Computed values

PET-MAD-S 1.6 (machine-learned potential) run on Pb₃SSe₂ in P3̄m1, no. 164, -0.75% (0001) biaxial strain finished: volume = 28.4 Å^3/atom
r2SCAN run on La₄N₄PdPt in Cmmm, no. 65 finished: volume = 17.8 Å^3/atom